Simulation summary

We ran DD-PBE0 on HSE06 geometries on a vacancy–hydrogen defect pair (v_Si–H_i) in low quartz (SiO2) (charge +1, spin 1, about C1 symmetry, nucleus: Si with 4 O at 1.61 to 1.70 Å, 3.7 Å from the atom with the most spin) (remark: the isotropic part lacks core polarization) and found that its ²⁹Si a_iso is -0.13 MHz and its axial spin-dipolar term b of the ²⁹Si A-tensor (A∥ = a_iso + 2b) is -0.27 MHz.
We ran DD-PBE0 on HSE06 geometries on platinum at a substitutional site (Pt_Si) in diamond cubic Si (Fd-3m, #227) (charge -1, spin 1/2, about C1 symmetry, nucleus: Si with 1 Pt at 2.31 Å and 3 Si at 2.31 to 2.41 Å, 2.31 Å from the atom with the most spin) (remark: not the lowest state that a search found; the ground state is unsure; rough, as it's sensitive to the k-mesh; the isotropic part lacks core polarization) and found that its ²⁹Si a_iso is 21.2 MHz and its axial spin-dipolar term b of the ²⁹Si A-tensor (A∥ = a_iso + 2b) is 1.32 MHz.
We ran r2SCAN on HSE06 geometries on a phosphorus atom occupying a silicon lattice site (P_Si) in sinoite (Si2N2O) (charge -2, spin 1/2, about C1 symmetry, nucleus: Si with 1 O at 1.62 Å and 3 N at 1.71 to 1.72 Å, 2.73 Å from the atom with the most spin) (remark: this charge is never the stable one; the isotropic part lacks core polarization) and found that its ²⁹Si a_iso is -23.9 MHz and its axial spin-dipolar term b of the ²⁹Si A-tensor (A∥ = a_iso + 2b) is -1.78 MHz.
When a carbon–oxygen defect pair (C_Si–O_N) in β-Si3N4 (charge -2, spin 1/2, on the N site with 3 Si at a mean 1.74 Å, about C1 symmetry, nucleus: Si with 4 N at 1.72 to 1.74 Å, 2.51 Å from the atom with the most spin) is calculated with hybrid DFT (HSE06) (remark: the isotropic part lacks core polarization), the ²⁹Si a_iso is -10.3 MHz and the axial spin-dipolar term b of the ²⁹Si A-tensor (A∥ = a_iso + 2b) is -0.95 MHz.
When Cr on Si's site in 4H-SiC (P63mc) (4H polytype, charge 0, spin 1, on the quasi-cubic site of Si, about C3v symmetry, nucleus: Si with 4 C at 1.88 to 1.90 Å, 3.12 Å from the atom with the most spin, mean of 3 alike) is calculated with PBEsol on HSE06 geometries (remark: the isotropic part lacks core polarization), the ²⁹Si a_iso is -15.8 MHz and the axial spin-dipolar term b of the ²⁹Si A-tensor (A∥ = a_iso + 2b) is -1.19 MHz.